1. Sr2CaIn2As4 (C2/m): r2SCAN+D3(BJ) hole effective mass mh* harmonically averaged over directions 0.384 m_0
2. ordered In0.2Ga0.6Al0.2P (Cm): r2SCAN hole effective mass mh* harmonically averaged over directions 0.396 m_0, maximum zone-centre vibrational frequency of the computational cell 438.7 1/cm, mixing energy relative to Ga4AlP5 and In4AlP5 in the Imm2 structure 11.97 meV per atom
3. BaNiZnCl6 (P312): PBEsol (remark: doubtful) hole effective mass mh* harmonically averaged over directions 2.767 m_0
4. K2CdSnBr6 (R3): AM05 hole effective mass mh* harmonically averaged over directions 0.882 m_0
5. SrCaHgF6 (Imm2): LDA (remark: doubtful) hole effective mass mh* harmonically averaged over directions 3.362 m_0
6. Cs2KInBrCl3 (Pm): PBEsol (remark: doubtful) hole effective mass mh* harmonically averaged over directions 1.244 m_0
7. HgBe2SSe2 (P3m1): r2SCAN hole effective mass mh* harmonically averaged over directions 0.385 m_0
8. Bi2Si2O7 (C2/m): optB88-vdW hole effective mass mh* harmonically averaged over directions 0.891 m_0
9. RbLiCdO2 (P3m1): PBEsol hole effective mass mh* harmonically averaged over directions 0.929 m_0, GH 30.24 GPa, VRH Young's modulus 78.02 GPa, C11 92.80 GPa, C12 36.96 GPa
10. Cs2PdSe2 (Immm): r2SCAN hole effective mass mh* harmonically averaged over directions 1.217 m_0
11. RbLi2Bi (Pmmn): WC (remark: doubtful: the gap is so narrow that the bands may be inverted) hole effective mass mh* harmonically averaged over directions 0.121 m_0
12. K2CdThTe4 (P2/m): MS0 hole effective mass mh* harmonically averaged over directions 0.582 m_0
13. ordered Mg0.4Zn0.6S0.4Te0.6 (R3m): r2SCAN hole effective mass mh* harmonically averaged over directions 0.329 m_0
14. Ge2As2O (Cmc21): r2SCAN+D3(BJ) hole effective mass mh* harmonically averaged over directions 0.480 m_0
15. Cs3NbO4 (Imm2): WC (remark: doubtful) hole effective mass mh* harmonically averaged over directions 4.726 m_0
16. SrHfIrAl (F-43m): PBEsol hole effective mass mh* harmonically averaged over directions 0.300 m_0, GH 33.07 GPa, VRH Young's modulus 90.84 GPa, C11 179.3 GPa, C12 89.86 GPa
17. ScInW2O8 (P-3m1): PBEsol (remark: doubtful) hole effective mass mh* harmonically averaged over directions 1.668 m_0
18. PbTi2SnO6 (Amm2): mBEEF (remark: doubtful) hole effective mass mh* harmonically averaged over directions 0.790 m_0
19. SnSi5C6 (P3m1): LDA hole effective mass mh* harmonically averaged over directions 0.622 m_0
20. KIrSe2 (R3m): BLYP hole effective mass mh* harmonically averaged over directions 1.031 m_0
21. BaMgTl2Cl6 (R-3): GAM hole effective mass mh* harmonically averaged over directions 2.431 m_0, GH 7.59 GPa, VRH Young's modulus 20.50 GPa, C11 37.30 GPa, C12 21.33 GPa
22. Ge2SnS2Se (P3m1): r2SCAN (remark: doubtful: it relaxed to a cell whose proportions differ from the given one's by over 8%) hole effective mass mh* harmonically averaged over directions 0.357 m_0, GH 16.40 GPa, VRH Young's modulus 40.78 GPa, C11 85.55 GPa, C12 27.20 GPa
23. Ga2S5 (C2/m): r2SCAN+D3(BJ) (remark: doubtful) hole effective mass mh* harmonically averaged over directions 0.906 m_0
24. ordered Hf0.5Zr0.5S0.75Se1.25 (P3m1): rVV10 hole effective mass mh* harmonically averaged over directions 0.266 m_0, GH 23.41 GPa, VRH Young's modulus 58.03 GPa, C11 118.9 GPa, C12 25.60 GPa